r2SCAN+U gives NiFe3O6 [Pc] an E_form of -1.48 eV/atom.
r2SCAN predicts that BaFe3GaS7 [P1] has a magnetization M of 0.42 μ_B/atom.
r2SCAN+U gives Al2CrMoO6 [R3] a shear modulus G of 128 GPa and a Young's modulus of 325 GPa.
r2SCAN+rVV10 fit to orders, Monte Carlo predicts that SrMn2Bi2 [I4/mmm] (transition: Néel) has an antiferromagnetic ordering temperature T_N by total-energy mapping of 362 K.
PBE gives Cs2Li2SnSe4 [Ibam] a mass per unit volume of 4.14 g cm⁻³ and an E_coh per atom of 3.10 eV/atom.
r2SCAN gives LaPtGe [Pnma] a mass per unit volume of 10.31 g cm⁻³, an energy relative to competing phases of 62 meV/atom, an E_coh per atom of 5.64 eV/atom and a density of states at the Fermi level of 0.76 per eV per atom.
r2SCAN predicts that K2PtRuO6 [Imma] has an E_form of -1.15 eV/atom.
r2SCAN+rVV10 predicts that Ac2BiSb [R-3m] has an E_form of -1.39 eV/atom.
r2SCAN+rVV10 gives Ni6SbN2 [P-31m] an atomic volume of 12.5 A^3/atom.
r2SCAN predicts that MgCoGa2 [C2/m] has a mass per unit volume of 6.17 g cm⁻³, an energy relative to competing phases of 168 meV/atom, an E_coh per atom of 3.05 eV/atom and a density of states at the Fermi level of 0.39 per eV per atom.
r2SCAN predicts that CoMnO(AsO4) [C2/c] has a calculated band gap of 1.01 eV.
PBE predicts that BaPrCuTe3 [Cmcm] has a mass per unit volume of 6.00 g cm⁻³ and an energy relative to competing phases of -18 meV/atom.